reaction Ni(tmeda)Cl2* → Ni(CH3N(CH2)CH2CH2N(CH3)CH3)Cl2* + H* on Ni/Si-terminated NiSi(111) precovered with 2.6 N(CH3)2 per nm², 1.54 nm² cell, tmeda: tetramethylethylenediamine
functional: rev-vdW-DF2
remark: this method missed its lab check on clean surfaces' barriers; the barrier may be too low, as DFT didn't follow the whole path; it binds differently on the clean surface
transition-state destabilisation relative to the clean surface, both energies referenced to the gas (positive = less stable): 0.92 eV

CH2 adsorbed on Si-terminated PtSi(011) (axes b < a < c) precovered with 15.8 Si per nm², 1.58 nm² cell
functional: optB88-vdW//rev-vdW-DF2
remark: the same calculation in rev-vdW-DF2 missed its lab check on clean surfaces; the search may have missed a lower arrangement of the layer
E_form using CH₄ gas and H₂ gas as references: 0.31 eV

NH₃-facilitated reaction of water with SiH(OH)₂-SiH₃ (a silicon cluster model) that breaks the Si–Si bond in aqueous solution, 1 M etchant, 3 more waters treated explicitly, associative channel
functional: DLPNO-CCSD(T)/CBS//B3LYP-D4 plus ωB97M-V/SMD solvation
remark: this method missed its lab check; in ωB97M-V/SMD it lies below a neighboring minimum, so is no barrier from that side
Gibbs free energy of the first transition state (Si-O bond formation) relative to the separated reactants at 25 °C: 49.8 kJ mol⁻¹
TS2 free energy referenced to the free reactants (H-transfer step, T = 25 °C): 57.8 kJ mol⁻¹

hydroxylated (0001) surface of α-Al₂O₃ at a bridging OH coverage of 15.3 nm⁻², band of the Al-O stretch of OH bonded to two Al (4 modes per cell) at the reacting site after the step O-H* + MoOCl4 → O-MoOCl3* + HCl, 1.4 nm² surface cell
functional: r2SCAN+rVV10
remark: the product may have lower forms; less sure, as it couples to atoms that were held
weight of the assigned motion in the band: 68 %

monoclinic Hf₀.₅Zr₀.₅O₂ (P21/c) alloyed with Sr and W at 6.25% and 6.25% of the metal sites, respectively, unstressed, disorder represented by a single Hf₁₄Zr₁₄Sr₂W₂O₆₄ quasirandom cell
functional: DFT (r2SCAN)
remark: not checked against measurements
pseudocubic lattice parameter, shortest axis: 5.164 Å
b_pc (a_pc ≤ b_pc ≤ c_pc): 5.219 Å
largest pseudocubic lattice parameter: 5.342 Å

Ta substituting for Co at the coincidence interface of Si-terminated CoSi2(111) with Ta-terminated WC-type TaN(0001), interfacial solute density of one atom per 0.86 nm², 7:12 surface cells in coincidence at 10.9°, TaN side strained by -2.2% and -2.2%
functional: DFT (r2SCAN)
remark: not checked against measurements; an idealized interface, with no sites tried inside the TaN; the conductor would break within itself first
free-surface segregation energy from its most stable form, off the lattice sites beside an empty Co site, in bulk CoSi2 (negative if bound) (solute on the CoSi2 fracture surface): -0.88 eV

HF-mediated Ge–O bond breaking with H₃O⁺ participation in the oxidized-SiGe model compound Ge(OH)F₂-OSiH₃ in water, microsolvated by 3 additional H2O, c(preassociated etchant) = 1 mol/L, associative path
functional: PBE0-D3(BJ)/SMD//B3LYP-D4
remark: this method missed its lab check; in ωB97M-V/SMD it lies below a neighboring minimum, so is no barrier from that side
Gibbs free energy difference ΔG at 25 °C of transition state 1 (Ge-F formation accompanied by H transfer) with respect to the sum of the isolated reactants: 30.6 kJ mol⁻¹
Gibbs free energy of TS3 (2 H transfers) relative to the separated reactants at 25 °C: -1.5 kJ mol⁻¹

trigonal Pd₂Al₃ intermetallic (P3̄m1, No. 164), D5₁₃ structure, uniaxial tension along [101̄0], all other stress components relaxed
functional: RPBE
true stress at 15% elongation: 12.2 GPa
true stress at 17.5% elongation: 12.4 GPa
true stress at 20% elongation: 12.4 GPa
true stress at 22.5% elongation: 12.3 GPa
true stress at 25% elongation: 11.9 GPa

Se-doped GaAlAs₂ (P-4m2, 3.12% of As sites substituted, 6.8×10²⁰ cm⁻³), ordered alloy supercell, periodic charge-neutral doping, pristine r2SCAN lattice constants, SOC not included
functional: TASK on r2SCAN geometries
remark: not checked against measurements; the sampled k-points may miss some valleys
penetration of the Fermi level into the conduction band: 0.471 eV

Ga₂O₃ in the amorphous phase, Ga atom (bonded to 4 O; 2.48 Å from the defect) at interstitial H (charge -1; as a hydroxyl; nearest metals Ga at 2.4 Å, Ga at 2.5 Å, Ga at 2.6 Å, Ga at 2.6 Å and Ga at 2.9 Å)
functional: HSE06 on r2SCAN geometries
remark: such values missed their lab check; a learned potential made the glass; metals trap two of the electrons; includes a lasting rearrangement of the glass
⁷¹Ga NMR quadrupolar coupling parameter C_Q: 12.4 MHz

thermal ALD of Mo on Mo(321) from Mo(CO)6, then CH3OH, doses: 10 Pa for 2 s then 100 Pa for 10 s, with 5 s purges
functional: a mean-field microkinetic model on RPBE//rev-vdW-DF2 (worse than guessing on published processes)
remark: this model missed its lab check; every site acts as a step edge in the model; the model has no sink for the precursor's carbon, so any that stays limits growth; saturation is unsure, as dense layers rebuild the surface; unlimited, CVD-like growth from an endless supply of gas, with solid C favoured; the precursor alone deposits more if its residues can form a compound; not yet steady
net GPC (Mo, 100 °C): 0.38 atoms/nm²

amorphous indium-zinc oxide (1:3 In:Zn), Zn atom (neighbours O at 1.92, 1.95 and 2.03 Å; H at 1.75 Å; nearest metal Zn at 2.96 Å; 1.75 Å from the defect) at an O vacancy holding one H (charge +1; as H on metal; the missing O was bonded to 4 Zn; nearest metals Zn at 1.9 Å, Zn at 2.0 Å, Zn at 2.1 Å, Zn at 2.7 Å and Zn at 3.4 Å)
functional: r2SCAN ΔSCF
remark: not checked against measurements; a learned potential made the glass; without the cell's charged background, about 0.2 eV higher per unit of positive charge
ΔE_B(Zn 2p) with respect to the pristine-film Zn average: 0.49 eV

the reaction Al(CH3)3* → Al(CH3)2* + CH3* on Al/Ni-terminated NiAl(110) precovered with 1.2 iPr-dad per nm², 1.64 nm² cell, iPr-dad: 1,4-diisopropyl-1,4-diazabutadiene
functional: rev-vdW-DF2
remark: this method missed its lab check on clean surfaces' barriers; the clean surface's cell may differ in width
transition-state destabilisation relative to the clean surface, both energies referenced to the gas (positive = less stable): -0.05 eV

the gas-phase protolysis AlCl3 + CH3SH → Al(CH3S)Cl2 + HCl
functional: PBE0-D3(BJ)//ωB97X-D3(BJ)
enthalpy of reaction at 298 K: 41.6 kJ mol⁻¹

the reaction HCHO* → CH2* + O* on Ru(0001) precovered with 1.3 dmpd per nm², 1.59 nm² cell, dmpd: 2,4-dimethylpentadienyl
functional: RPBE//rev-vdW-DF2
remark: any barrier to entering the layer is left out
E_TS relative to the gas-phase reactant: 0.47 eV

H-covered Si(111) with one adatom bound to each topmost Si, etch step (*Si)3Si(OCH3) + H2O(g) → (*Si)2Si(OCH3)(OH) + *SiH (H2O breaking the Si-Si back bond), cell area 1.15 nm²
functional: r2SCAN+rVV10
remark: its k-points omit Γ, so the gap may be too wide
energy of the highest occupied state of the initial slab, referenced to vacuum: -4.88 eV
energy of the lowest unoccupied state of the initial slab, referenced to vacuum: -3.46 eV

rhombohedral YOF (R-3m), S on F's site
functional: DFT (r2SCAN)
Q_Bader(S), q = +3: 1.06 e

wurtzite BeO (P63mc), Fe on Be's site, with the pure elements as reservoirs
functional: hybrid DFT (HSE06)
remark: a hybrid suits this metal reservoir poorly; not checked against measurements
defect formation energy of the -2 charge state for E_F at the valence band edge: 19.80 eV
defect formation energy of the -3 charge state for E_F at the valence band edge: 29.15 eV

monoclinic hafnium oxide (P2₁/c, No. 14), C–Zr defect pair (C_O–Zr_Hf), charge +1, spin 1/2, on the O site with 3 Hf at a mean 2.08 Å, about C1 symmetry, nucleus: Hf with 7 O at 2.05 to 2.24 Å, 2.99 Å from the atom with the most spin
functional: PBEsol on HSE06 geometries
spin-up minus spin-down electron count in the atom's Voronoi cell: 0.013 electrons

Sb₂Te₃ (antimony telluride), Sb knock-on, Bi2Te3-type, 6 Te nearest neighbours, 140 atoms, 0 K, lattice fixed at r2SCAN+rVV10, PKA launched about 3° off [0001], 53° away from a bonded neighbour, passing 2.2 Å from the Te atom lying 4.8 Å ahead, one run with an 4.38 eV PKA
functional: r2SCAN molecular dynamics
recoil atom kinetic energy after 8.04 fs: 4.29 eV
recoil atom kinetic energy after 11.76 fs: 4.18 eV
recoil atom kinetic energy after 16.13 fs: 4.01 eV
recoil atom kinetic energy after 25.19 fs: 3.49 eV
recoil atom kinetic energy after 35.01 fs: 2.77 eV
recoil atom kinetic energy after 52.52 fs: 1.60 eV

the reaction Ti(CH3)2Cp2(g) + 16 SiH2I2(g) → TiSi2(s) + 2 SiI4(g) + 12 SiI2(g) + 12 CH4(g)
functional: RPBE//rev-vdW-DF2
remark: this method missed its lab check, putting depositions too far uphill
reaction energy (electronic): -0.27 eV
reaction Gibbs energy at 200 °C with all gaseous species at partial pressures of 1 bar: -4.95 eV
reaction Gibbs energy at 300 °C with all gaseous species at partial pressures of 1 bar: -6.21 eV
reaction Gibbs energy at 400 °C with all gaseous species at partial pressures of 1 bar: -7.45 eV

hexagonal lanthanum oxide, Sr–vacancy defect pair (Sr_La–V_O), charge 0, spin 1/2, on the O site with 6 La at a mean 2.73 Å, about Cs symmetry, nucleus: La with 7 O at 2.36 to 2.72 Å, 6.18 Å from the atom with the most spin
functional: hybrid DFT (HSE06)
remark: the isotropic part lacks core polarization
smallest-magnitude principal value of the ¹³⁹La hyperfine tensor: 11.3 MHz
principal ¹³⁹La hyperfine coupling of second-largest magnitude: 11.3 MHz
principal ¹³⁹La hyperfine coupling of largest magnitude: 11.9 MHz

CH₃CH₂OH* → CH₃CHOH* + H* on Ir(111) precovered with 7.8 Cl/nm², supercell area of 1.03 nm²
functional: harmonic transition-state theory on RPBE//rev-vdW-DF2
remark: the search may have missed a lower arrangement of the layer; the barrier may be too low, as DFT didn't follow the whole path
base-10 logarithm of the per-site reverse rate constant in s⁻¹ at 300 °C and unit coverages: 13.1
decadic logarithm of the reactive sticking coefficient at 300 °C in the absence of blocking by the layer: -19.8

the aqueous equilibrium [Bi(H3SiO4)(H2O)7]²⁺ + H3SiO4⁻ ⇌ [Bi(H3SiO4)2(H2O)3]⁺ + 4 H2O, ligand, in any protonation state: silicate
functional: r2SCAN-D4/SMD//B3LYP-D4 with 12 explicit outer waters
remark: the same calculation in ωB97M-V/SMD missed its lab check; the method's mean absolute error on like measurements is 2.9 log units; a structure keeps a stray imaginary mode
log stability constant (log₁₀ K) at 25 °C: 8.5